Computed values

| Compound | Symmetry | Functional | Result |
|---|---|---|---|
| triclinic C19H15ClN2O | No. 2 | r2SCAN+rVV10 | Cl quadrupolar coupling constant CQ (absolute value) 67.6 MHz; highest-frequency Cl NQR line 33.9 MHz |
| tetragonal V5Si3 (pentavanadium trisilicide) | No. 140 | r2SCAN | V-3d N(EF) per eV per V atom 0.80; Si-3p N(EF) per eV per Si atom 0.081 |
| rhombohedral RbAsF6 (rubidium hexafluoroarsenate) | No. 166 | r2SCAN | electron band mass 0.91 m_e |
| ZrNi4Al2 | P21/m | r2SCAN | principal EFG component Vzz at the Zr site 8.25 ×10²¹ V/m²; EFG asymmetry parameter η at the Zr site 0.29; Zr quadrupolar coupling constant CQ (absolute value) 35.1 MHz; highest-frequency Zr NQR line 10.4 MHz |